DFT results

crystal & case & functional & result \\
\hline
gaseous CHI3 & name: triiodomethane & ωB97M-V//ωB97X-D3(BJ) & I 5p share of the orbital emptied by vertical ionization 100 %; root-mean-square radius of the orbital emptied by vertical ionization 2.5 Å \\
pair of neutral Cr and Pd atoms in vacuum & minimum-energy electronic state among those found & scalar-relativistic r²SCAN & highest occupied orbital energy (1.2 Å apart) -3.54 eV; highest occupied orbital energy (1.3 Å apart) -3.64 eV; highest occupied orbital energy (1.4 Å apart) -3.89 eV; highest occupied orbital energy (1.5 Å apart) -3.12 eV; highest occupied orbital energy (1.6 Å apart) -3.40 eV; highest occupied orbital energy (1.8 Å apart) -4.03 eV \\